Task: estimate the the relaxation of a second structure type (r²SCAN) result for Ga2GeS in No. 122.
Answer: DFT bandgap difference (α-NaFeO2 type minus original structure) -1.18 eV and relative volume change on going to the α-NaFeO2-type phase -17.1 %